First-principles data

low-density a-InGaZnO4 model with ρ = 4.75 g·cm⁻³, In atom (bonded to 5 O; 3.68 Å from the defect) at an O vacancy (charge 0; the missing O was bonded to 3 In; nearest metals In at 1.7 Å, In at 1.9 Å, In at 2.0 Å, Zn at 3.1 Å and Zn at 3.4 Å) by HSE06 on r2SCAN geometries (remark: such values missed their lab check, which had only other elements; a learned potential made the glass) → C_Q (e²qQ/h) of ¹¹⁵In 429 MHz